Simulation summary

DFT (r2SCAN) run on Y,Ge-codoped polar orthorhombic (Pca2_1) HfO₂ with Y on 12.5% and Ge on 6.25% of the cation sites and compensating vacancies on 3.12% of the O sites, unstressed, one Hf₂₆Y₄Ge₂O₆₂ special quasi-random structure, single-domain, long axis labelled 1, positive 3 along the polarization relative to the fluorite parent phase (remark: not checked against measurements) finished: e31 = -1.14 C/m², e32 = -0.97 C/m², e15 = 0.04 C/m², e24 = 0.69 C/m²
DFT (r2SCAN) run on polar orthorhombic (Pca21) HfO2 with Na on 6.25% of the cation sites and compensating vacancies on 4.69% of the O sites, stress-free, one quasi-random Hf30Na2O61 cell, single domain, axis 1 the long one and 3 along the polarization as counted from fluorite (remark: not checked against measurements) finished: e31 = 0.60 C/m², e32 = -1.09 C/m², e15 = 0.28 C/m², e24 = 0.84 C/m²
DFT-LDA run on polar orthorhombic (Pca21) ZrO2 with Sc on 12.5% of the cation sites and compensating vacancies on 3.12% of the O sites, (111) film at 0% biaxial strain, one quasi-random Zr28Sc4O62 cell, single domain, axis 1 the long one and 3 along the polarization as counted from fluorite (remark: not checked against measurements; the polar phase is strongly distorted) finished: e31 = 3.30 C/m², e32 = -1.17 C/m², e15 = 0.39 C/m², e24 = 1.20 C/m²
hybrid DFT (HSE06) run on Hf₀.₅Zr₀.₅O₂ (polar orthorhombic, No. 29) doped with Sc and P on 6.25% and 6.25% of the cation sites respectively, unstressed, one Hf₁₄Zr₁₄Sc₂P₂O₆₄ special quasi-random structure, single-domain, long axis labelled 1, positive 3 along the polarization relative to the fluorite parent phase (remark: not checked against measurements; linear only in small strains) finished: e31 = -1.15 C/m², e32 = -1.25 C/m², e15 = 0.98 C/m², e24 = 1.12 C/m²